DFT results

## La-doped polar orthorhombic HfO₂ (Pca2₁) with La on 12.5% of cation sites and charge-compensating vacancies on 3.12% of O sites, zero external stress, random alloy modelled by one Hf₂₈La₄O₆₂ SQS
HSE06 on r2SCAN+rVV10 geometries results
remark: not checked against measurements
calculated band gap E_g (counting any defect levels): 5.64 eV

## orthorhombic calcium titanium oxide (Ca₂TiO₄) in Pbca
HSE06 on r2SCAN+rVV10 geometries results
calculated band gap E_g: 4.02 eV

## Cr-doped wurtzite AlN with Cr on 33.3% of cation sites, zero external stress, random alloy modelled by one Al₃₂Cr₁₆N₄₈ SQS
HSE results
remark: this method missed its lab check
calculated band gap E_g (counting any defect levels): 1.14 eV

## perovskite CaTiO3 with 1 Ga for Ti and 1 interstitial H in 8 formula units, lowest arrangement found, stress-free, space group P1
HSE06 on r2SCAN+rVV10 geometries results
remark: not checked against measurements
calculated band gap E_g: 3.98 eV

## La,Si-codoped m-ZrO₂ (P21/c), 6.25% La and 3.12% Si per cation site, compensating V_O on 1.56% of O sites, zero external stress, random alloy modelled by one Zr₂₉La₂SiO₆₃ SQS
HSE06 on r2SCAN+rVV10 geometries results
remark: not checked against measurements; the monoclinic phase is strongly distorted
calculated band gap E_g (counting any defect levels): 5.47 eV

## polar orthorhombic (Pca21) ZrO2 with Sn on 6.25% of the cation sites, stress-free, one quasi-random Zr30Sn2O64 cell
HSE results
remark: not checked against measurements
calculated band gap E_g (counting any defect levels): 5.38 eV

## rutile TiO2 with 1 Gd for Ti and 1 interstitial H in 8 formula units, lowest arrangement found, stress-free, space group P1
DD-PBE0 on r2SCAN+rVV10 geometries results
remark: not checked against measurements; 4f levels left out
calculated band gap E_g: 3.69 eV

## t-phase ZrO₂ (space group P42/nmc), fully relaxed cell
HSE results
calculated band gap E_g: 5.74 eV

## 180° domain wall on (100) in polar orthorhombic (Pca21) HfO₂, biaxially strained by -2% across the polar direction, tetragonal pattern kept, polar layers in register
HSE06 on r2SCAN+rVV10 geometries results
remark: not checked against measurements
calculated band gap E_g (of a single domain, on the supercell's k-mesh): 6.10 eV
calculated band gap E_g (with the walls, on the supercell's k-mesh): 5.95 eV
valence-band edge shift with respect to the single domain: 0.06 eV
conduction band minimum relative to that of a single domain: -0.10 eV

## monoclinic P21/c HfO₂ co-doped with Sc (6.25%) and W (3.12%) on the cation sublattice, zero external stress, random alloy modelled by one Hf₂₉Sc₂WO₆₄ SQS
HSE results
remark: not checked against measurements
calculated band gap E_g (counting any defect levels): 3.92 eV

## 5-layer stack of WSe2 in AbA BcB CbC BcB AbA stacking, site order: bottom to top, uppercase = anion
DFT-LDA results
remark: not checked against measurements
calculated band gap E_g: 0.95 eV

## polar orthorhombic (Pca21) ZrO2 with Gd on 6.25% of the cation sites and compensating vacancies on 1.56% of the O sites, clamped to the polar phase's (111) plane at 0% biaxial strain, in its own lowest orientation, one quasi-random Zr30Gd2O63 cell
HSE06 on r2SCAN+rVV10 geometries results
remark: not checked against measurements; 4f levels left out
calculated band gap E_g (counting any defect levels): 5.05 eV

## layered hexagonal polymorph of GaN (kept unbuckled) with calcium on 12.5% of the metal sites and 4.17% of the nitrogen sites vacant for charge balance, zero external stress, random alloy modelled by one Ga₄₂Ca₆N₄₆ SQS
GGA-PBEsol results
remark: the same calculation in HSE06 missed its lab check
calculated band gap E_g (counting any defect levels): 0.18 eV

## polar orthorhombic (Pca21) HfO2 with La on 3.12% of the cation sites, Sc on 3.12% of the cation sites and compensating vacancies on 1.56% of the O sites, stress-free, one quasi-random Hf30LaScO63 cell
HSE06 on r2SCAN+rVV10 geometries results
remark: not checked against measurements
calculated band gap E_g (counting any defect levels): 5.03 eV

## m-phase ZrO₂ (P21/c) with a germanium content of 6.25% of all cations, epitaxially strained to the (001) plane of the polar phase at -3% biaxial strain, in its own lowest-energy orientation, single Zr₃₀Ge₂O₆₄ SQS
HSE06 on r2SCAN+rVV10 geometries results
remark: not checked against measurements
calculated band gap E_g (counting any defect levels): 5.01 eV

## Al,Ta-codoped polar orthorhombic ZrO₂ (Pca2₁) with 6.25% Al and 6.25% Ta on the cation sites, stress-free cell, one SQS of composition Zr₂₈Al₂Ta₂O₆₄, uniform +P to -P reversal, polar ↔ spacer layers
HSE06 on r2SCAN+rVV10 geometries results
remark: the band's highest image may be no saddle; another path to the same state is lower
calculated band gap E_g (at the transition state): 5.66 eV

## ZrO₂:Tm (12.5 cat%) in the monoclinic P21/c phase with compensating V_O on 3.12% of sites, zero external stress, random alloy modelled by one Zr₂₈Tm₄O₆₂ SQS
DFT-LDA results
remark: not checked against measurements; 4f levels left out
calculated band gap E_g (counting any defect levels): 3.60 eV

## ZrO₂:Y (6.25 cat%) in the monoclinic P21/c phase with compensating V_O on 1.56% of sites, epitaxially strained to the (001) plane of the polar phase at 0% biaxial strain, in its own lowest-energy orientation, single Zr₃₀Y₂O₆₃ SQS
HSE06 on r2SCAN+rVV10 geometries results
remark: not checked against measurements
calculated band gap E_g (counting any defect levels): 5.18 eV

## antipolar Pbca phase of HfO₂ with Pb substituted on 3.12% of the cation sites and 1.56% of the O sites vacant for charge compensation, zero external stress, random alloy modelled by one Hf₃₁PbO₆₃ SQS
HSE06 on r2SCAN+rVV10 geometries results
remark: not checked against measurements
calculated band gap E_g (counting any defect levels): 4.29 eV

## Ga-substituted Al₀.₇₅Sc₀.₂₅N in the layered hexagonal phase, kept flat, with Ga at 8.33% cation-site occupancy, zero external stress, random alloy modelled by one Al₃₂Sc₁₂Ga₄N₄₈ SQS
DFT-LDA results
remark: the same calculation in HSE06 missed its lab check
calculated band gap E_g (counting any defect levels): 1.83 eV

## Mn-doped polar orthorhombic Hf₀.₅Zr₀.₅O₂ (Pca2₁) with Mn on 3.12% of cation sites and charge-compensating vacancies on 1.56% of O sites, zero external stress, random alloy modelled by one Zr₁₆Hf₁₅MnO₆₃ SQS
DFT-LDA results
remark: not checked against measurements
calculated band gap E_g (counting any defect levels): 1.14 eV

## monoclinic (P21/c) Hf₀.₅Zr₀.₅O₂ with Y on 6.25% of cation sites and F on 3.12% of anion sites, zero external stress, random alloy modelled by one Hf₁₅Zr₁₅Y₂O₆₂F₂ SQS
HSE results
remark: not checked against measurements
calculated band gap E_g (counting any defect levels): 5.54 eV

## TiO₂ in the rutile structure with Pb on 1 of the Ti sites and 1 O site left vacant in 16 formula units, stress-free Cm structure, most stable atomic arrangement found
HSE06 on r2SCAN+rVV10 geometries results
remark: not checked against measurements; the rutile cell is partly reconstructed; the rutile cell can't hold a distortion that may lower it
calculated band gap E_g: 3.43 eV

## polar orthorhombic (Pca21) HfO2 with Zr on 75% of the cation sites, with the dopants filling adjacent cation planes in turn, normal to the polar phase's a axis, stress-free, Zr24Hf8O64 cell, uniform polarization reversal with the polar and spacer layers swapping roles
HSE06 on r2SCAN+rVV10 geometries results
remark: another path to the same state is lower
calculated band gap E_g (at the transition state): 6.32 eV

## Ca-doped SrTiO₃ perovskite (4 Ca replacing Sr per 8 f.u.), one quasi-random cell, stress-free, space group Pmm2
HSE06 on r2SCAN+rVV10 geometries results
remark: not checked against measurements
calculated band gap E_g: 3.61 eV

## anatase cell of 8 TiO₂ units with Zn occupying 1 of the Ti sites and 1 of the interstitial sites, lowest in energy of the arrangements tried, cell shape and volume relaxed, space group P1
r2SCAN+rVV10 results
remark: not checked against measurements
calculated band gap E_g: 2.44 eV

## tetragonal Hf₀.₅Zr₀.₅O₂ in P42/nmc with non-compensating O vacancies at 1.56% of the O sites, epitaxially strained to the (001) plane of the polar phase at 0% biaxial strain, in its own lowest-energy orientation, single Hf₁₆Zr₁₆O₆₃ SQS
HSE06 on r2SCAN+rVV10 geometries results
remark: not checked against measurements
calculated band gap E_g (counting any defect levels): 2.31 eV

## Ca-doped BaTiO₃ perovskite (6 Ca replacing Ba per 8 f.u.), SQS, no configurational averaging, zero stress, space group: P42mc
HSE06 on r2SCAN+rVV10 geometries results
remark: not checked against measurements
calculated band gap E_g: 3.73 eV

## TiO₂ in the rutile structure with Al on 2 of the Ti sites and 1 O site left vacant in 8 formula units, lowest-energy configuration found, (100) film under +1% biaxial strain, space group P1
HSE06 on r2SCAN+rVV10 geometries results
remark: not checked against measurements
calculated band gap E_g: 3.82 eV

## layered hexagonal (held flat) AlN with Gd on 16.7% of the cation sites, stress-free, one quasi-random Al40Gd8N48 cell
r²SCAN results
remark: the same calculation in HSE06 missed its lab check; 4f levels left out
calculated band gap E_g (counting any defect levels): 2.56 eV

## B-substituted Al₀.₇₅Sc₀.₂₅N in the layered hexagonal phase, kept flat, with B at 8.33% cation-site occupancy, in-plane lattice fixed to that of wurtzite (0001) at 0% biaxial strain, one Al₃₂Sc₁₂B₄N₄₈ special quasirandom structure
HSE06 on r2SCAN+rVV10 geometries results
remark: this method missed its lab check
calculated band gap E_g (counting any defect levels): 2.98 eV

## Ce-doped polar orthorhombic Hf₀.₅Zr₀.₅O₂ (Pca2₁) with Ce on 6.25% of cation sites, (001) epitaxial film, biaxial strain of +1%, alloy modelled by one Hf₁₅Zr₁₅Ce₂O₆₄ SQS, spatially uniform switching via a tetragonal structure
HSE06 on r2SCAN+rVV10 geometries results
remark: the tetragonal structure is no minimum here, so the path may pass by others
calculated band gap E_g (at the transition state): 4.20 eV